Simulation summary

Q: What does r²SCAN give for Ti₂ON (P6̄2m)?
A: The bulk modulus B0 is 234 GPa.

Task: estimate the r2SCAN+rVV10 result for CdTe (Pbca).
Answer: formation enthalpy -0.46 eV atom⁻¹
As measured, CdTe (F-43m) has a formation enthalpy of -0.479 eV/atom (single crystal, 298 K).

Q: What does r²SCAN give for intermetallic SrYCu₄ (C2/m)?
A: The average volume per atom is 19.2 Å3/atom.

Task: estimate the r2SCAN+U result for CsLiNi₆Sb₂O₁₂ (C2/m) (remark: the magnetic order is undecided).
Answer: magnetic moment 0.18 Bohr magnetons per atom

Task: estimate the PBEsol result for the (110) surface of Ta2ReZn (Fm-3m).
Answer: surface energy σ 2.13 J/m²

Q: What does r²SCAN give for titanium niobium germanide (Ti₂₄Nb₂₅Ge₂₃) (Pm)?
A: The calculated density is 7.00 g/cc, the decomposition energy (negative if stable) is 71 meV per atom, the cohesive energy Ec is 5.56 eV atom⁻¹ and the total density of states (TDOS) at EF is 0.55 per eV per atom.

Q: What does r2SCAN+rVV10 give for lead tin telluride (PbSnTe₂) (P2₁/m)?
A: The bulk modulus B0 is 25 GPa.

Q: What does vdW-DF-cx give for Na₂BaBi₃ReO₁₃ (P3̄)?
A: The magnetic moment is 0.00 Bohr magnetons per atom.